Computed values

crystal	space group	case	theory	remark	result	observed
YCo₂Ge₂	P4/nmm	-	r2SCAN+rVV10	-	formation energy -0.52 eV per atom	-
ordered In₀.₁Ga₀.₅Al₀.₄P₀.₆Sb₀.₄	C2	-	N12-SX	doubtful: it includes the strain energy of another functional's geometry	energy of mixing from In3Al2P3Sb2 and Ga3Al2P3Sb2 in the Imm2 structure -0.006 meV/atom	-
PdPb₂	I4/mcm	(100) facet, 17.2 Å slab	SG4	-	density of states within about 0.2 eV of the Fermi level 0.537 states/eV per atom	-
AgAlO₂	Pna2₁	Zr(Al), 1 of 8 replaced	HSE06 hybrid DFT	-	calculated widest gap near the Fermi level 2.085 eV; calculated gap between filled and empty levels 0.000 eV	undoped AgAlO2 (orthorhombic β, Pna21): band gap 2.95 eV
Cs2CaMnF6	Fm-3m	neutral Ca-on-Cs antisite, 30-atom cell, from the pure elements	r2SCAN meta-GGA	-	formation energy 1.34 eV	-
Au₄In₃Sn₃Sb₂	Cm	V(Sb)[0] (site 2 of 2), 36-atom cell, chemical potentials of the pure elements	DFT (PBEsol)	doubtful	formation energy 0.06 eV	-
SrMg₂PtIn	I4mm	(100) facet, 6.6 Å slab	DFT (PBEsol)	-	work function 3.43 eV	-
La₂MnNiO₆	P2₁/c	(010) facet, 5.4 Å slab	HSE06 hybrid DFT	-	mean distance to the nearest neighbour 1.950 Å; distance between the film's outermost nuclei 4.668 Å; shortest distance between two atoms 1.794 Å	-
TaIr	P4/mmm	V(Ta)[0], 32-atom supercell	DFT (PBEsol)	-	density of states within about 0.4 eV of the Fermi level 0.731 states/eV per atom	-
LiBa₂AlS₄	P2₁/m	Br(S) (site 1 of 3), 1 of 16 replaced	DFT (PBEsol)	-	substitution energy 1.01 eV	-
MgMoN2	P63/mmc	Ga substituting for Mo, 5.56% Ga	r2SCAN meta-GGA	-	lattice constant a 2.917 Å; lattice constant c 10.50 Å; mean distance from the doped site to its 6 nearest neighbours 2.148 Å; change in volume per atom 0.333 %	-
Zr3Ti2N5	Immm	(010) surface, 6.7 Å film	r2SCAN meta-GGA	-	work function 2.27 eV	-